trigonal Ga$_4$NP$_3$ [P3m1], uniaxially strained by +1% along [1$\bar{1}$00] / GFN1-xTB (tight binding) / strain energy per atom 0.633 meV/atom / uniaxial stress σ (positive in tension) 0.989 GPa
Ti4FeAl5 [P4/mmm] / EAM (force field) (remark: doubtful: it relaxed to a cell whose proportions differ from the given one's by over 8%) / volume per atom 16.9 Å3/atom
monoclinic Cd$_6$S$_4$SeTe [Cm] / r²SCAN / volume per atom 27.4 Å3/atom
monoclinic SO$_2$ (sulfur(IV) oxide) [Cc] / r2SCAN+D3(BJ) / CBM effective mass 2.82 m_e
SiGe [P-3m1] / TASK / calculated energy gap 1.05 eV; vs experiment: Si0.5Ge0.5 (alloy, amorphous): optical gap 1.43 eV (film, hydrogenated a-Si,Ge:H, about 50 at.% Ge, magnetron sputtered, Tauc plot)
triclinic C$_8$H$_6$I$_4$ [P$\bar{1}$], at a pressure of 6 GPa / r2SCAN+D3(BJ) / CBM effective mass 1.54 m_e
monoclinic MnOsSi$_2$ [P2$_1$] / r²SCAN / volume per atom 12.9 Å3/atom
tetragonal MgLa$_2$ [I4/mmm], at a pressure of 1.5 GPa / HSE06 / density of electronic states g(E) within roughly 0.2 eV on either side of the Fermi level 0.824 states/eV per atom / average v$_F$ 4.995 10⁵ m/s